r2SCAN+rVV10 predicts that a (111̄)-oriented surface of alpha-strontium metasilicate [C2/c, monoclinic] has a surface energy of 0.97 J/m². r2SCAN meta-GGA gives the (001) surface of SrTi2O5 [C2] a surface energy of 0.83 J/m². r2SCAN meta-GGA gives a (101̄)-oriented surface of GaPSe₂S₂ [C2, monoclinic] a surface energy of 0.34 J/m². r2SCAN meta-GGA predicts that the (0001) surface of Ba3Nb2O8 [R-3] has a surface energy of 0.63 J/m². r2SCAN meta-GGA gives a (100)-oriented surface of MgHfN₂ [I4₁/amd, tetragonal] a surface energy of 1.39 J/m². r2SCAN meta-GGA gives a (100)-oriented surface of Ta₂Ni₉Cu [P4/mmm, tetragonal] a surface energy of 2.64 J/m². r2SCAN+rVV10 gives a (001)-oriented surface of Ag₂HgSiS₄ [I4̄2m, tetragonal] (remark: may be polar) a surface energy of 1.22 J/m². r2SCAN meta-GGA gives a (331)-oriented surface of C15 TaV₂ a surface energy of 3.00 J/m². r2SCAN meta-GGA predicts that a (303̄1)-oriented surface of Ni₃InSn₂ [P6/mmm, hexagonal] (no spin) has a surface energy of 1.26 J/m². r2SCAN+rVV10 predicts that the (001) surface of La4Cu2O [C2/m] has a surface energy of 1.08 J/m². r2SCAN meta-GGA predicts that a (010)-oriented surface of MgGa₂GeN₄ [Pmn2₁, orthorhombic] has a surface energy of 1.82 J/m². r2SCAN meta-GGA predicts that the (001) surface of CsAsF4 [P21] has a surface energy of 0.08 J/m². r2SCAN+rVV10 predicts that the (001) surface of Nb5S2 [I4/mmm] has a surface energy of 0.36 J/m². r2SCAN+rVV10 gives a (001)-oriented surface of Ag₂HgGeTe₃S [Cm, monoclinic] a surface energy of 0.36 J/m². r2SCAN meta-GGA predicts that a (011̄5)-oriented surface of Al₂Ti₅N₃ [R3̄m, rhombohedral] has a surface energy of 1.97 J/m². r2SCAN meta-GGA predicts that a (111)-oriented surface of zinc blende manganese monotelluride (remark: may be polar) has a surface energy of 0.50 J/m². r2SCAN meta-GGA gives a (111)-oriented surface of Sr₃Rh₈B₆ [Fmmm, orthorhombic] a surface energy of 1.70 J/m². r2SCAN+rVV10 gives the (001) surface of Mn2Pd6Cu [P42/mnm] a surface energy of 2.02 J/m². r2SCAN meta-GGA gives a (101̄0)-oriented surface of Ca₂Au₆Si₃ [P6̄2m, hexagonal] a surface energy of 0.87 J/m². r2SCAN+rVV10 predicts that a (001)-oriented surface of alumotantite (aluminum orthotantalate) has a surface energy of 1.60 J/m². r2SCAN+rVV10 predicts that a (100)-oriented surface of Pd₅Cd₂In [I4/mmm, tetragonal] has a surface energy of 1.59 J/m². r2SCAN meta-GGA predicts that a (112̄1)-oriented surface of Gd₃CdAlS₇ [P6₃, hexagonal] has a surface energy of 0.69 J/m². r2SCAN meta-GGA predicts that the (112) surface of α-RbN3 [I4/mcm] has a surface energy of 0.19 J/m². r2SCAN meta-GGA predicts that a (011̄)-oriented surface of HfTi₃O₈ [P1̄, triclinic] has a surface energy of 1.03 J/m².